Simulation summary

When tetragonal AgPd6Pt in P4/mmm is calculated with r²SCAN, the plasma frequency is 4.89 eV, the rms Fermi velocity is 3.58 ×10⁵ m/s, the resistivity times mean free path is 9.83 ×10⁻¹⁶ Ω m², the lowest plasma frequency is 4.28 eV, the highest plasma frequency is 5.17 eV and the resistivity times mean free path along best axis is 9.05 ×10⁻¹⁶ Ω m².

We ran r²SCAN on cubic Mg3Po4Zn in P-43m and found that its r2SCAN gap without the coupling is 1.28 eV.

When orthorhombic Al2Cu3Y in Cmmm is calculated with r²SCAN, the nearest neighbours (Cu–Cu) is 2.50 Å, the nearest neighbours (Cu–Al) is 2.55 Å and the nearest neighbours (Y–Cu) is 2.95 Å.

We ran r2SCAN+rVV10 shifted to the HSE06 gap on orthorhombic S4Sr2U in Pbam and found that its calculated onset above band gap is 0.23 eV, its onset of direct absorption at 10 per μm is 3.40 eV, its direct absorption at 589 nm is 0.00 per μm and its efficiency of an ideal solar cell 0.5 μm thick by direct absorption is 8.0 %.

When monoclinic GdS2 in P2_1/c is calculated with r²SCAN, the elastic constant (C46) is 2.1 GPa.

We ran r²SCAN on orthorhombic Ge3Ru2Tm3 in Cmcm and found that its mean interband ε2 from 800 to 2500 nm is 25.

We ran r²SCAN on rhombohedral Mg4PdZn2 in R-3m and found that its absorption of a small sphere in water (400 to 700 nm) is 16 μm²/μm³ and its absorption of a small sphere in water (700 to 1350 nm) is 4.1 μm²/μm³.

We ran r²SCAN on orthorhombic BaMgO5Y2 in Immm and found that its electron mass (along c) is 0.54 m_e, its electron mass (along a) is 0.96 m_e and its electron mass (along b) is 0.98 m_e.